Calculated properties

crystal  symmetry  case  method  remark  result
AgCuAl2Te4  I-42m  (100) surface, 6.1 Å film  HSE06  -  calculated minimum direct band gap 1.480 eV
D03 Fe3Ga  -  Au_Fe (next to 4 Fe and 4 Ga), site fraction 1/24  r2SCAN+rVV10  -  D(E) averaged from about 0.4 eV below to about 0.4 eV above E_F 0.667 states/eV per atom; spin polarization near the Fermi level -50.12 %; net spin magnetic moment per cell 58.4 Bohr magnetons; maximum site-projected spin moment 2.803 Bohr magnetons
ScZrIn  -  film with its surfaces parallel to the (100) planes, ~8 Å thick, outermost In replaced by Pb  PBEsol  -  mean NN distance 2.982 angstrom; height difference Δz between the highest and lowest atoms 6.984 angstrom; nearest-neighbor distance between a substituted site and the rest of the film 3.214 angstrom
FePt4Pd  -  film with its surfaces parallel to the (101) planes, ca. 11 Å thick  PBEsol  -  D(E) averaged from about 0.2 eV below to about 0.2 eV above E_F 1.300 states/eV per atom; spin polarization near the Fermi level 4.35 %; maximum site-projected spin moment 3.138 Bohr magnetons
sinoite (Si2N2O)  -  Rh_Si, site fraction 1/12  MS-B86bl  doubtful: it includes the strain energy of another functional's geometry  substitution energy 7.5 eV
BaAuGe(11-20) slab  P-6m2  film thickness 8.9 Å  r2SCAN+SOC  -  D(E) averaged from about 0.2 eV below to about 0.2 eV above E_F 0.980 states/eV per atom
Ag2SnSiTe4  Fmm2  Ag_i[0], 32-atom host supercell, chemical potentials taken from the elemental phases  HSE06  doubtful: it includes the strain energy of another functional's geometry  formation energy 1.1 eV
Co5Pd(10-10) slab  P-3m1  film thickness 8.8 Å  LDA  -  total magnetic moment per atom 1.5 μB per atom